Li₅CuO₄ in No. 12, point defect Li_{Cu}⁰, supercell size: 40 atoms, reference: pure elements | r2SCAN+rVV10 | energy of formation: 1.15 eV
LaZrGe in No. 139, point defect Va_{Zr}⁰, supercell size: 30 atoms, reference: pure elements | r²SCAN | energy of formation: 1.33 eV
ordered Ba₀.₇₅Sr₀.₂₅Mg₂ in No. 156, point defect Va_{Mg}⁰ (site 1 of 4), supercell size: 36 atoms, reference: pure elements | HSE (remark: doubtful: it includes the strain energy of another functional's geometry) | energy of formation: 1.00 eV
ScCoGa₃ in No. 221, point defect Va_{Ga}⁰ (14-fold site), supercell size: 30 atoms, reference: pure elements | HSE (remark: doubtful: it includes the strain energy of another functional's geometry) | energy of formation: 0.96 eV
TiMo₃S₆Se₂ in No. 25, point defect Mo_{Ti}⁰, supercell size: 48 atoms, reference: pure elements | MACE-MPA-0 (machine-learned potential) (remark: doubtful: it includes the strain energy of another functional's geometry) | energy of formation: 0.78 eV
Fr₂MoCl₆ in No. 225, point defect Va_{Cl}⁰, supercell size: 36 atoms, reference: pure elements | r2SCAN+D3(BJ) (remark: doubtful: the cells may differ in a second way, such as a distortion that only some of them made, so their differences needn't come from the stated change) | energy of formation: 1.85 eV
Ba4Zn3Ge in Pmm2, neutral Zn-on-Ge antisite, 32-atom cell, from the pure elements | r²SCAN | energy of formation: 0.77 eV
TiPt₃Si₆ in No. 156, point defect Ptᵢ⁰, supercell size: 30 atoms, reference: pure elements | GGA-PBEsol | energy of formation: -0.29 eV
Rb₃PoH in No. 166, point defect Va_{H}⁰, supercell size: 35 atoms, reference: pure elements | GGA-PBEsol | energy of formation: 1.05 eV
Ga₃BNP₃ in No. 38, point defect Ga_{B}⁰, supercell size: 48 atoms, reference: pure elements | PET-MAD-S 1.6 (machine-learned potential) | energy of formation: -0.05 eV
InGa5Al2P8 in Pm, neutral P interstitial, 32-atom cell, from the pure elements | PET-OMAD-S (machine-learned potential) | energy of formation: 2.88 eV
MnCr₂TeO₈ in No. 65, point defect Va_{Cr}⁰, supercell size: 24 atoms, reference: pure elements | HSE (remark: not the ground state; doubtful: it includes the strain energy of another functional's geometry) | energy of formation: 9.69 eV
ordered Sc₀.₅In₀.₅N in No. 99, point defect Va_{In}⁰ (site 1 of 3), supercell size: 48 atoms, reference: pure elements | r2SCAN+rVV10 (remark: doubtful: it includes the strain energy of another functional's geometry) | energy of formation: 5.09 eV
Sr₃NiAl₃Ge₂ in No. 157, point defect Va_{Ge}⁰, supercell size: 27 atoms, reference: pure elements | MACE-MPA-0 (machine-learned potential) | energy of formation: 0.97 eV
BaCuGa3 in I4mm, neutral H interstitial, 25-atom cell, from the pure elements | r2SCAN+D3(BJ)-ATM | energy of formation: -0.21 eV
In₃Ga₄PAs₆ in No. 1, point defect Ga_{As}⁰ (site 2 of 6), supercell size: 28 atoms, reference: pure elements | r²SCAN | energy of formation: 2.14 eV
Ti5TaAl2C4 in P-3m1, neutral Al-on-Ti antisite (site 2 of 3), 48-atom cell, from the pure elements | r²SCAN | energy of formation: 2.08 eV
ZrTa₃C₄ in No. 166, point defect Va_{Ta}⁰ (site 1 of 2), supercell size: 32 atoms, reference: pure elements | PET-OMAD-S (machine-learned potential) | energy of formation: 5.83 eV
YPtSi in Pnma, neutral Pt-on-Si antisite, 24-atom cell, from the pure elements | SOGGA | energy of formation: 0.79 eV
Cd₃Zn₄Se₇ in No. 146, point defect Oᵢ⁰, supercell size: 28 atoms, reference: pure elements | GGA-PBEsol | energy of formation: 0.00 eV
InGa₂P₂Sb in No. 8, point defect Va_{Ga}⁰ (next to 2 P and 2 Sb), supercell size: 36 atoms, reference: pure elements | HSE (remark: doubtful: it includes the strain energy of another functional's geometry) | energy of formation: 3.57 eV
ordered HfS₁.₅Se₀.₅, point defect Va_{Hf}⁰ (next to 3 S and 3 Se) in a sheet, supercell size: 36 atoms, reference: pure elements | r2SCAN+rVV10 (remark: doubtful: it includes the strain energy of another functional's geometry) | energy of formation: 8.44 eV
Se in No. 19, point defect Liᵢ⁰, supercell size: 32 atoms, reference: pure elements | GGA-PBEsol (remark: doubtful: it includes the strain energy of another functional's geometry) | energy of formation: -1.37 eV
CaGeO₃ in No. 148, point defect Va_{Ca}⁰, supercell size: 40 atoms, reference: pure elements | DFT-LDA (remark: doubtful: it includes the strain energy of another functional's geometry) | energy of formation: 9.56 eV